First-principles data

DFT-PBE run on LuCo₄B (P6/mmm) finished: ΔHf = -0.33 eV/atom
PET-OMat-S (machine-learned potential) run on Zr₄Al₂CN (P312) finished: ΔHf = -0.93 eV/atom
MS2 run on akimotoite (MgSiO₃) finished: ΔHf = -2.90 eV/atom [lab value: formation enthalpy = -1509 kJ/mol, or -3.128 eV/atom (akimotoite, 298 K)]
DFT-PBEsol run on Ca₂Sn (P6₃/mmc) finished: ΔHf = -0.69 eV/atom
vdW-DF2 run on Sr2TiMoO6 (I4/m) finished: ΔHf = -3.19 eV/atom
revPBE run on cubic HfO₂ (remark: doubtful: it includes the strain energy of another functional's geometry) finished: ΔHf = -3.21 eV/atom [lab value: HfO2 (phase not stated): formation enthalpy = -1147.7 kJ/mol, or -3.965 eV/atom]
DFT-r2SCAN run on HfSc₃ (P6̄m2) finished: ΔHf = 0.01 eV/atom
SevenNet-0+D3(BJ) (machine-learned potential) run on Y2ScInN4 (R3m) finished: ΔHf = -1.42 eV/atom